{"formula": "bond scission of adsorbed COOH that gives CO₂* and H* on platinum (111)", "xc": "rev-vdW-DF2", "r(O···H) of the scissile bond in the transition structure [Å]": 1.54, "imaginary frequency of the transition state (magnitude, rigid slab) [cm⁻¹]": 470, "net Bader charge of the adsorbate at the transition state [e]": -0.06, "zero-point vibrational energy correction to the forward reaction barrier [eV]": -0.20}
{"formula": "surface step RuO(OH)(ads) → RuO₂(ads) + H(ads) on CsCl-structured RuSi(110) with mixed Ru/Si termination", "xc": "rev-vdW-DF2", "r(O···H) of the scissile bond in the transition structure [Å]": 1.45, "imaginary frequency of the transition state (magnitude, rigid slab) [cm⁻¹]": 1152, "net Bader charge of the adsorbate at the transition state [e]": -1.08, "zero-point vibrational energy correction to the forward reaction barrier [eV]": -0.19}
{"formula": "splitting of surface-bound H₂O into surface-bound OH and H on the ruthenium (0001) surface already carrying 1.9 ethylcyclopentadienyl ligands per square nanometer", "case": "1.59 nm² cell", "xc": "rev-vdW-DF2", "r(O···H) of the scissile bond in the transition structure [Å]": 1.42, "imaginary frequency of the transition state (magnitude, rigid slab) [cm⁻¹]": 1130, "net Bader charge of the adsorbate at the transition state [e]": -0.40, "zero-point vibrational energy correction to the forward reaction barrier [eV]": -0.19}
{"formula": "cleavage of hydrogen from surface-bound W(OH)F₄, with WOF₄ and H both staying adsorbed, on tetragonal WSi₂(112) terminated by silicon", "xc": "rev-vdW-DF2", "r(O···H) of the scissile bond in the transition structure [Å]": 1.12, "imaginary frequency of the transition state (magnitude, rigid slab) [cm⁻¹]": 576, "net Bader charge of the adsorbate at the transition state [e]": -0.88, "zero-point vibrational energy correction to the forward reaction barrier [eV]": -0.17}
{"formula": "reaction step from CH₃CH₂OH* and N(CH₃)₂* to HN(CH₃)₂* and CH₃CH₂O* on the Mo(110) facet", "xc": "rev-vdW-DF2", "r(O···H) of the scissile bond in the transition structure [Å]": 1.00, "H–N distance in the transition state, forming bond [Å]": 2.03, "imaginary frequency of the transition state (magnitude, rigid slab) [cm⁻¹]": 120, "net Bader charge of the adsorbate at the transition state [e]": -0.59, "zero-point vibrational energy correction to the forward reaction barrier [eV]": 0.00}
{"formula": "*H₂O + *O → 2 *OH over TiN(100) (N/Ti-terminated)", "xc": "rev-vdW-DF2", "r(O···H) of the scissile bond in the transition structure [Å]": 1.20, "H–O distance in the transition state, forming bond [Å]": 1.26, "imaginary frequency of the transition state (magnitude, rigid slab) [cm⁻¹]": 641, "net Bader charge of the adsorbate at the transition state [e]": -1.07}
{"formula": "scission of COOH* into CO₂* and H* on the (011) face of IrSi terminated by Si (axes b < a < c)", "xc": "rev-vdW-DF2", "r(O···H) of the scissile bond in the transition structure [Å]": 1.32, "imaginary frequency of the transition state (magnitude, rigid slab) [cm⁻¹]": 1223, "net Bader charge of the adsorbate at the transition state [e]": -0.75, "zero-point vibrational energy correction to the forward reaction barrier [eV]": -0.19}
{"formula": "surface decomposition of CH₃OH* to CH₃O* + H* on the Al termination of Al₃Ti(110)", "xc": "rev-vdW-DF2", "r(O···H) of the scissile bond in the transition structure [Å]": 1.32, "imaginary frequency of the transition state (magnitude, rigid slab) [cm⁻¹]": 1280, "net Bader charge of the adsorbate at the transition state [e]": -0.91, "zero-point vibrational energy correction to the forward reaction barrier [eV]": -0.20}
{"formula": "the reaction H2O* + O* → 2 OH* on Rh(211)", "xc": "rev-vdW-DF2", "remark": "the barrier may be too low, as DFT didn't follow the whole path", "r(O···H) of the scissile bond in the transition structure [Å]": 1.30, "H–O distance in the transition state, forming bond [Å]": 1.16, "imaginary frequency of the transition state (magnitude, rigid slab) [cm⁻¹]": 647, "net Bader charge of the adsorbate at the transition state [e]": -0.83, "zero-point vibrational energy correction to the forward reaction barrier [eV]": -0.10}
{"formula": "reaction Hhfac* → hfac* + H* on Al-terminated θ-CuAl2(001)", "case": "Hhfac: hexafluoroacetylacetone (enol), hfac: hexafluoroacetylacetonate", "xc": "rev-vdW-DF2", "r(O···H) of the scissile bond in the transition structure [Å]": 1.22, "imaginary frequency of the transition state (magnitude, rigid slab) [cm⁻¹]": 1089, "net Bader charge of the adsorbate at the transition state [e]": -2.52, "zero-point vibrational energy correction to the forward reaction barrier [eV]": -0.13}
{"formula": "CH₂OH(ads) → HCHO(ads) + H(ads) on NiSi(010) (Ni/Si termination, b < a < c)", "xc": "rev-vdW-DF2", "r(O···H) of the scissile bond in the transition structure [Å]": 1.39, "imaginary frequency of the transition state (magnitude, rigid slab) [cm⁻¹]": 957, "net Bader charge of the adsorbate at the transition state [e]": -1.13, "zero-point vibrational energy correction to the forward reaction barrier [eV]": -0.19}
{"formula": "reaction CH₃CH₂OH* + Cl* → CH₃CH₂O* + HCl* on the W(110) surface", "xc": "rev-vdW-DF2", "remark": "a lower path, on which other bonds change too, may exist", "r(O···H) of the scissile bond in the transition structure [Å]": 3.95, "H–Cl distance in the transition state, forming bond [Å]": 1.31, "imaginary frequency of the transition state (magnitude, rigid slab) [cm⁻¹]": 114, "net Bader charge of the adsorbate at the transition state [e]": -0.52, "zero-point vibrational energy correction to the forward reaction barrier [eV]": -0.14}
{"formula": "surface reaction H₂O(ads) + I(ads) → HI(ads) + OH(ads) on Si-terminated hexagonal MoSi₂(10-11)", "xc": "rev-vdW-DF2", "r(O···H) of the scissile bond in the transition structure [Å]": 1.32, "H–I distance in the transition state, forming bond [Å]": 1.85, "imaginary frequency of the transition state (magnitude, rigid slab) [cm⁻¹]": 650, "net Bader charge of the adsorbate at the transition state [e]": -0.64, "zero-point vibrational energy correction to the forward reaction barrier [eV]": -0.16}
{"formula": "reaction HCOOH* + F* → HCOO* + HF* on the Ir(111) surface", "xc": "rev-vdW-DF2", "r(O···H) of the scissile bond in the transition structure [Å]": 1.32, "H–F distance in the transition state, forming bond [Å]": 1.06, "imaginary frequency of the transition state (magnitude, rigid slab) [cm⁻¹]": 124, "net Bader charge of the adsorbate at the transition state [e]": -0.57, "zero-point vibrational energy correction to the forward reaction barrier [eV]": -0.05}
{"formula": "decomposition COOH* → CO₂* + H* over MnP-structured RhSi (011), Si termination, axes b < a < c", "xc": "rev-vdW-DF2", "r(O···H) of the scissile bond in the transition structure [Å]": 1.46, "imaginary frequency of the transition state (magnitude, rigid slab) [cm⁻¹]": 944, "net Bader charge of the adsorbate at the transition state [e]": -0.82, "zero-point vibrational energy correction to the forward reaction barrier [eV]": -0.20}
{"formula": "bond scission of adsorbed CH₂C(CH)OH that gives CH₂C(CH)O* and H* on nickel (111)", "xc": "rev-vdW-DF2", "r(O···H) of the scissile bond in the transition structure [Å]": 1.39, "imaginary frequency of the transition state (magnitude, rigid slab) [cm⁻¹]": 1185, "net Bader charge of the adsorbate at the transition state [e]": -0.67, "zero-point vibrational energy correction to the forward reaction barrier [eV]": -0.19}